First-principles data

| crystal | space group | theory | volume [Å³ per atom] |
|---|---|---|---|
| Pd2LaGe2 | No. 139 | PET-OMat-S (machine-learned potential) | 19.9 |